Relaxed structures from a DFT study of the gas-phase addition Mo((CH3)3CN)2Cl2 + BCl3 → Mo(BCl2NC(CH3)3)((CH3)3CN)Cl3

They can include metastable forms and fragments. Learned potentials proposed many of the starting structures.

A free molecule (1 B, 8 C, 5 Cl, 18 H, 1 Mo and 2 N atoms, singlet), relaxed in ωB97X-D3(BJ):
35
pbc="F F F"
Mo 0.998 0.381 -0.349
C -0.589 3.528 -1.356
H -1.269 4.292 -1.763
H -0.225 3.861 -0.373
H 0.274 3.422 -2.029
C -1.337 2.196 -1.229
C -1.781 1.656 -2.593
H -0.918 1.543 -3.264
H -2.497 2.36 -3.045
H -2.267 0.676 -2.485
C -2.505 2.293 -0.243
H -3.025 1.329 -0.15
H -2.15 2.601 0.752
H -3.224 3.042 -0.608
N -0.383 1.235 -0.696
C 2.652 -1.797 0.751
H 3.335 -2.568 1.137
H 2.749 -1.799 -0.346
H 2.998 -0.832 1.157
C 1.219 -2.116 1.194
C 1.127 -2.103 2.722
H 1.846 -2.826 3.137
H 0.121 -2.388 3.067
H 1.361 -1.103 3.114
C 0.769 -3.458 0.607
H 0.773 -3.418 -0.492
H -0.246 -3.718 0.944
H 1.453 -4.254 0.938
N 0.315 -1.061 0.655
B -1.113 -1.009 0.855
Cl -2.204 -1.698 -0.328
Cl -1.787 -0.285 2.296
Cl 2.863 1.413 -1.278
Cl 1.622 1.532 1.611
Cl 1.042 -0.927 -2.31
